Calculated properties

Crystal  Theory  Result
Rh/Ir/Pt(111) surface  VASP (RPBE)  d-band center εd -1.72 eV; energy of the most favorable exchange with the second layer -0.04 eV; height of OH above the scaling line -0.20 eV; overpotential for the oxygen reduction reaction 1.42 V
Rh3Ir/Ru/Ir(111) at +2% strain, 50 °C  VASP (RPBE)  d-band center εd -1.80 eV; energy of the most favorable exchange with the second layer 0.35 eV; adsorption energy (ΔE_ads) for CO -1.70 eV; adsorbate–substrate stretch frequency of on-top CO 494 cm-1; C–O stretch frequency of on-top CO 2023 cm-1